With RPBE, we obtain for a (0001)-oriented surface of AlZn4 (No. 166) (remark: relaxed again to a volume 9% larger than its try's) an Ead of O using RPBE of 0.49 eV, a RPBE-calculated adsorption energy E_ads for CO of -0.02 eV and a RPBE adsorption energy of O relative to that of CO of 0.50 eV. Calculations on a (131)-oriented surface of AlCo3Mn2 (No. 65) with RPBE yield a vacuum work function of 4.5 eV. With r²SCAN, we obtain for a cadmium interstitial defect in Gd2O4Sr (No. 62) a ΔV on adding one Cd atom of 25.3 Å3 and a total magnetic moment of the cell with one extra Cd atom relative to the pristine cell of 0.00 Bohr magnetons. Calculations on CaPtCuZn4 (Cmmm) with r²SCAN yield a bulk modulus of 95 GPa. With r²SCAN, we obtain for a beryllium interstitial defect in Ba4O9Ta2 (No. 176) a ΔV on adding one Be atom of -36.3 Å3 and a total magnetic moment of the cell with one extra Be atom relative to the pristine cell of 0.00 Bohr magnetons. With r²SCAN, we obtain for a (0001)-oriented surface of AuCV2 (No. 194) a specific surface energy of 1.9 J/m2. Calculations on chalcopyrite As2MgSn with the study of doping limits (r2SCAN+rVV10, against HSE06's band edges) yield an E_CBM − E_pin for n-type doping of -0.20 eV, a p-type doping limit above the VBM of 0.36 eV and a lesser of the p-type doping limit above EV and the n-type doping limit below EC of -0.20 eV. With the Bethe-Salpeter equation (on r2SCAN's bands), we obtain for Bi5Nb3O15 (No. 30) (gap: HSE06) a lowest singlet exciton binding energy from the Bethe–Salpeter equation of 0.168 eV, a splitting between the lowest singlet and the first non-dark singlet of 168 meV and an E(S1) − E(T1) of 0.000 meV. Calculations on Hf2Ni12P7 (No. 174) with r²SCAN yield a shear modulus of 79 GPa and an E-modulus of 210 GPa. Calculations on a (100)-oriented surface of MgS3Zn2 (No. 36) with HSE06, as a correction to r2SCAN+rVV10 yield a HSE06 ionisation potential (IP) of 7.08 eV and an electron affinity χ calculated with HSE06 of 3.12 eV. Calculations on Fe3SnSi (R-3m) with r²SCAN yield a D_calc of 7.13 g/cc, an energy relative to competing phases of 121 meV/atom, a cohesive energy (E_coh) of 4.44 eV atom⁻¹ and a DOS at the Fermi level of 0.42 per eV per atom. With r²SCAN, we obtain for the (100) surface of ThGe2 (Cmmm) a vacuum work function of 3.9 eV. Calculations on Ca4Ge7O28TiZr4 (No. 1) with r²SCAN yield a ΔEf of -2.8 eV atom⁻¹. With an optimally tuned hybrid (PBE-based, with a spin-orbit correction), we obtain for As2MgO8Zn2 (No. 14) a theoretical difference between the minimum direct gap and the fundamental gap with the optimally tuned hybrid functional of 0.12 eV. Calculations on a (110)-oriented surface of Al2BeN4Si (No. 121) with HSE06, as a correction to r2SCAN+rVV10 (remark: from the mean of two faces 1.3 eV apart) yield a HSE06 ionisation potential (IP) of 7.18 eV and an electron affinity χ of the lowest-energy surface calculated with HSE06 of 2.49 eV. With r²SCAN, we obtain for a (110)-oriented surface of Au5Cd8 (No. 217) a vacuum work function of 4.2 eV. Calculations on Zr4NbC4 (I4/m) with r²SCAN yield an atomic volume of 14 Å3/atom. With r²SCAN, we obtain for a (101)-oriented surface of NbRh (No. 123) (remark: on (101), O next to Nb, H to Nb and Rh) a H2O dissociation barrier relative to the adsorbed molecule at the r2SCAN level of 0.27 eV and a dissociative chemisorption energy of H2O with fragments on neighbouring sites at the r²SCAN level of -2.52 eV. Calculations on CoNi2Sc8 (No. 12) with r2SCAN+rVV10 yield an atomic volume of 19 Å3/atom. Calculations on TiO2(B) (C2/m) with r2SCAN+rVV10 yield a shear modulus of 67 GPa and an E-modulus of 182 GPa. Experimentally, TiO2 (rutile, P42/mnm) has a shear modulus of 108.1 GPa. Experimentally, TiO2 (tetragonal) has a Young's modulus of 283 GPa. Calculations on iron cobaltite (No. 95) with r2SCAN+U yield a D_calc of 5.32 g/cc. Calculations on RbZn11 (I41/amd) with r²SCAN yield a bulk modulus of 69 GPa. Calculations on AlF48K8Li8Pb7 (No. 5) with PBE0 yield a theoretical band gap of 3.9 eV. With r²SCAN, we obtain for BNb4Si (No. 124) a ΔEf of -0.6 eV atom⁻¹. With r2SCAN+rVV10, we obtain for BInNb2 (No. 194) a bulk modulus of 157 GPa. Calculations on BiZr (No. 63) with r²SCAN yield a net spin moment of 0.0 Bohr magnetons per atom. Calculations on KCa7(O2)8 (P1) with r2SCAN0 yield an atomic volume of 13 Å3/atom. Calculations on CuMnZr8 (No. 164) with r²SCAN yield a D_calc of 6.41 g/cc, an energy relative to competing phases of 162 meV/atom, a cohesive energy (E_coh) of 5.17 eV atom⁻¹ and a DOS at the Fermi level of 0.87 per eV per atom. With r²SCAN, we obtain for interstitial Se in Co14Ni (P42/mnm) a ΔV on adding one Se atom of 21.9 Å3 and a total magnetic moment of the cell with one extra Se atom relative to the pristine cell of 0.07 Bohr magnetons. With r2SCAN+rVV10, we obtain for CoNbO4 (No. 109) a ΔEf of -2.2 eV atom⁻¹. Calculations on CuPt2Sn4 (No. 166) with r2SCAN+rVV10 yield a bulk modulus of 111 GPa. Calculations on a (11-2)-oriented surface of Ni5Ta (No. 12) (no spin) with r2SCAN+rVV10 yield a specific surface energy of 2.8 J/m2.